Q: What does MACE-MPA-0 (machine-learned potential) give for rhombohedral AlNiLa2O6 in #148?
A: The elastic constant C44 is 29.37 GPa, the Poisson's ratio (Hill average) is 0.381, the longitudinal speed of sound in a polycrystal is 5.453 km/s, the transverse speed of sound in a polycrystal is 2.388 km/s and the elastic Debye temperature is 354.9 K.